Calculated properties

ordered In0.375Ga0.625Te0.375Se0.625 [P3m1, #156], neutral V_{Se} defect (site 1 of 5), 48-atom cell, from the pure elements | r²SCAN+rVV10 (remark: doubtful: it includes the strain energy of another functional's geometry) | E_form: 3.52 eV
ordered Mg2Ge0.5Si0.5O4 [Ima2, #46], neutral V_{Mg} defect (site 3 of 4), 28-atom cell, from the pure elements | r²SCAN (remark: doubtful: it includes the strain energy of another functional's geometry) | E_form: 9.31 eV
Al2Cu3Ni3 [P-4m2, #115], neutral V_{Al} defect, 32-atom cell, from the pure elements | PBEsol | E_form: 3.04 eV
Ge3Si7 [Cm], neutral Ge interstitial, 30-atom cell, Si-rich | PBE (remark: doubtful: it includes the strain energy of another functional's geometry) | E_form: 4.01 eV
ordered Sc0.75In0.25N [Cmmm, #65], neutral V_{Sc} defect (site 1 of 2), 32-atom cell, from the pure elements | PET-OMat-S+D3(BJ) (machine-learned potential) | E_form: 9.39 eV
PtSnSe4 [P-3m1, #164], neutral Pt_{i} defect, 24-atom cell, from the pure elements | optB88-vdW (remark: doubtful: it includes the strain energy of another functional's geometry) | E_form: 1.67 eV
CuPt-ordered InGaAs2 [R3m], neutral As-on-In antisite, 28-atom cell, from the pure elements | r²SCAN (remark: doubtful) | E_form: 1.78 eV
CsCl-type HgLi, neutral V_{Li} defect, 32-atom cell, Li-rich | r²SCAN | E_form: 1.04 eV
rhombohedral Al4C3, neutral Al_{C} defect (6-fold site), under -1.5% of biaxial strain in the (0001) plane, 28-atom cell, C-rich | SevenNet-l3i5 (machine-learned potential) | E_form: 4.98 eV
ordered Hf0.5Zr0.5O2 [I41/a, #88], neutral Zr_{Hf} defect, 24-atom cell, from the pure elements | WC (remark: doubtful: it includes the strain energy of another functional's geometry) | E_form: 0.19 eV
ordered Pt5InAs0.5P0.5 [Pmmm, #47], neutral As_{In} defect, 28-atom cell, from the pure elements | LDA | E_form: 1.92 eV
AlIn5Sb6 [Pmm2, #25], neutral V_{In} defect (site 2 of 3), 24-atom cell, from the pure elements | revPBE (remark: doubtful: it includes the strain energy of another functional's geometry) | E_form: 1.59 eV
MoSiC2 [P63mc, #186], neutral Cu_{i} defect, 32-atom cell, from the pure elements | MACE-MPA-0 (machine-learned potential) | E_form: 1.41 eV
α-FeF3, neutral Kr_{i} defect, 32-atom cell, F-rich | PBEsol (remark: not the ground state; doubtful) | E_form: 3.34 eV
WTaSi4 [Cmmm, #65], neutral V_{W} defect, 36-atom cell, from the pure elements | RPBE (remark: doubtful: it includes the strain energy of another functional's geometry) | E_form: 4.20 eV
Ga4YLi [P-6m2, #187], neutral Y_{Ga} defect (7-fold site), 36-atom cell, from the pure elements | PBE | E_form: 1.63 eV
Ta2HfSi6 [C222, #21], neutral V_{Ta} defect, 36-atom cell, from the pure elements | PBEsol | E_form: 4.19 eV
ordered Ge0.125Si0.875 [R3, #146], neutral Si_{Ge} defect, 32-atom cell, Ge-rich | LDA (remark: doubtful: it includes the strain energy of another functional's geometry) | E_form: -0.18 eV
AlGa2As3 [P3m1, #156], neutral Al_{As} defect (next to 4 Ga), 24-atom cell, from the pure elements | PBEsol (remark: doubtful) | E_form: 2.21 eV
Si3P4 [I-43d, #220], neutral V_{Si} defect, 28-atom cell, Si-rich | PBE | E_form: 0.65 eV
CrOCl, neutral V_{O} defect in a sheet, 24-atom cell, from the pure elements | vdW-DF-C09 (remark: doubtful: it includes the strain energy of another functional's geometry) | E_form: 5.09 eV
ordered Cd0.8Zn0.2Te [Cm, #8], neutral V_{Te} defect (site 2 of 5), 30-atom cell, from the pure elements | LDA (remark: doubtful: it includes the strain energy of another functional's geometry) | E_form: 3.17 eV
ordered In0.125Ga0.625Al0.25N [I-4m2, #119], neutral V_{Ga} defect (site 1 of 2), 32-atom cell, from the pure elements | PBEsol | E_form: 7.47 eV
InAlP2 [P3m1], neutral In vacancy (site 1 of 2), 32-atom cell, from the pure elements | r²SCAN (remark: doubtful) | E_form: 4.18 eV